Computed values

ordered PtSe1.5Te0.5 (space group Pm), isolated sheet, 2 ML; LDA (remark: doubtful); ionization potential 4.62 eV
Ga3Fe5N (space group I4mm); r²SCAN (remark: doubtful: it includes the strain energy of another functional's geometry); formation energy 0.09 eV/atom
beta-AgGaO2 (1 0 0), slab thickness = 13.6 Å; SCAN+rVV10 (remark: doubtful: it includes the strain energy of another functional's geometry); surface energy 1.13 J/m2
ordered Sn0.25Si0.25Ge0.5 (space group P3m1); GGA-PBEsol; lattice constant a 4.114 Å; lattice constant c 13.57 Å
ordered WTe0.75Se2.25 (space group P1); r²SCAN+rVV10; formation energy -0.20 eV/atom
Ti3Pt2NiSi3 (space group P3m1); GGA-PBEsol; volume 15.8 Å³/atom
Y4ZnGa3 (space group Pmm2); r²SCAN; density of states within about 0.4 eV of the Fermi level 0.809 states/eV per atom
NbVS5 (space group P21/m); r²SCAN+D3(BJ); mean spacing of the layers 7.961 Å
Ag3PSe4 (space group P-43m); HSE06 (remark: doubtful); computed band gap 0.25 eV
AlSiP3 (space group Pnma); r²SCAN; formation energy -0.38 eV/atom
ordered Si0.5Sn0.5 (0 0 1) (space group P4_322), hydrogen-terminated film, 11.9 Å thick; GGA-PBEsol; distance between the film's outermost nuclei other than H 10.62 Å; shortest distance between two atoms other than H 2.347 Å
half-Heusler LiAlSi, neutral aluminum monovacancy, pure-element reservoirs, 48-atom supercell; r²SCAN; formation energy 2.97 eV
rock-salt MgSe (space group Fm-3m), Lu substituting for Mg, 1 in 27; r²SCAN; lattice constant a 5.494 Å; mean distance from the doped site to its 6 nearest neighbours 2.777 Å; change in volume per atom 1.142 %
NbWMo3 (space group I4mm), (100) surface, 9.5 Å film; r²SCAN+SOC; work function 3.95 eV
MoGaO4 (1 1 0) (space group I4_1md), slab thickness = 9.2 Å; optB88-vdW (remark: doubtful: it includes the strain energy of another functional's geometry); surface energy 1.05 J/m2
calcite-type FeBO3 (space group R-3c), neutral B-on-Fe antisite, 40-atom cell; LDA; net spin moment of the cell 5 μB; largest spin moment on one atom 4.017 μB
TaFePt14 (space group P4/mmm), neutral platinum monovacancy (site 3 of 5), 32-atom supercell; r²SCAN; mean outward shift of the defect site's first shell of neighbours -0.037 Å; largest shift of a host atom 0.070 Å
Ca3TaN3 (0 0 1) (space group Cmcm), slab thickness = 5.1 Å; PET-MAD-S 1.6 (machine-learned potential); surface energy 0.83 J/m2
AcOH (1 1 0) (space group F-43m), slab thickness = 6.2 Å; r²SCAN; ionization potential 4.16 eV
Fe4Rh5Zn (space group P4/mmm), (110) surface, 4.2 Å film; HSE06; computed band gap 0.00 eV
WSi4C5 (space group R3m); GFN1-xTB (tight binding); bulk modulus 193 GPa
YScGa (space group P4/nmm), Sr substituting for Y, 1 in 8; r²SCAN; density of states within about 0.4 eV of the Fermi level 1.042 states/eV per atom
ZrTaAlC (10-10) (space group P6_3mc), slab thickness = 5.5 Å; GGA-PBEsol; surface energy 2.62 J/m2
L12-ordered Fe3Pt, platinum-site chromium, sublattice concentration 1/8; r²SCAN (remark: doubtful); lattice constant a 3.735 Å; mean distance from the doped site to its 12 nearest neighbours 2.624 Å; change in volume per atom -0.693 %
Zr2TiSi2 (space group P4/mbm); SG4; formation energy -0.97 eV/atom
FeCo4, (0001) thin film, ~8 Å slab cut parallel to {111} of the cubic parent structure, with Ni occupying the outermost Co sites; WC; density of states within about 0.2 eV of the Fermi level 1.254 states/eV per atom; spin polarisation near the Fermi level -71.24 %; largest spin moment on one atom 2.587 μB
Sr2Ca2Mg (1 1 0) (space group I4/mmm), slab thickness = 8.8 Å; r²SCAN; surface energy 0.47 J/m2
ZrTaIr2 (space group P4/mmm); PET-OMAD-S (machine-learned potential); shear modulus (Hill average) 74.84 GPa; Young's modulus (Hill average) 201.8 GPa; elastic constant C11 337.2 GPa; elastic constant C12 129.8 GPa; elastic constant C13 178.1 GPa; elastic constant C33 357.3 GPa
Cs3H2F (space group Immm), (001) surface, 13.0 Å film; HISS+SOC; computed smallest direct gap 3.820 eV
SrMg5Y4 (space group P4/mmm), neutral magnesium monovacancy (site 3 of 3), 40-atom supercell; AM05; density of states within about 0.4 eV of the Fermi level 1.067 states/eV per atom
Ag3ZnAl6 (space group P-3m1); HSE03; density of states within about 0.2 eV of the Fermi level 0.244 states/eV per atom
Ba2CuGa7 (space group P4mm), neutral barium interstitial, 30-atom supercell; EV93; density of states within about 0.4 eV of the Fermi level 0.335 states/eV per atom